Within AM05, LiRb₂AsF₆ (Fm3̄m) (-3.6% [001] uniaxial strain) is found to have a volume of 15.0 A^3/atom.

CuMo₂Al₃ (P4/mmm) was studied in HISS, where its bulk modulus B0 equals 147 GPa.

SnCuAg₂ (Fm3̄m) was studied in LDA, where its volume equals 16.4 A^3/atom.

Within PBEsol, ZnCs₂I₄ (P2₁/m) is found to have a me* of 0.38 m0.

Within r2SCAN, CoMn₅ (Amm2) is found to have a crystal density of 8.973 g/cm³, a ⟨dNN⟩ of 2.415 Å, a cell parameter a of 3.930 Å, a b-axis lattice constant of 2.444 Å, a c of 12.85 Å and a ⟨d⟩ from the Co site to its 12 NNs of 2.438 Å.

Within r²SCAN+rVV10, Mo₃HfSe₂Te₆ (P3m1) is found to have an E_f of -0.52 eV atom⁻¹.

Pt2FePd (Imm2) (on the lattice of Pt2FeCo) was studied in HSE06, where its total magnetic moment per atom equals 1.10 μB per atom.

Nb5Au3 (P4/mmm) was studied in HSE06, where its electronic DOS in a window of about ±0.2 eV centered on the Fermi energy equals 0.459 states/eV per atom, its elastic stiffness constant C11 equals 294.4 GPa, its elastic stiffness constant C12 equals 123.0 GPa, its elastic stiffness constant C13 equals 142.7 GPa, its elastic stiffness constant C33 equals 304.8 GPa and its elastic stiffness constant C44 equals 81.03 GPa.

Co₅Fe₂ (Immm) was studied in HSE06, where its calculated energy band gap equals 0.00 eV.

Within PBEsol, Ni₅Ru₄ (I4/m) (in the Fe₄Ni₅ lattice) is found to have a ⟨dNN⟩ of 2.374 Å and a ⟨d⟩ from the Ru site to its 13 NNs of 2.558 Å.

Within r2SCAN, Ta8N (P42/mnm) (remark: without LO-TO splitting) is found to have an ω_max(Γ) of 682 1/cm.

CoPtSr₂Si₂ (P4̄m2) (biaxially strained by -1.6% in the (001) plane) was studied in r2SCAN, where its strain perpendicular to the (001) plane equals 2.133 %.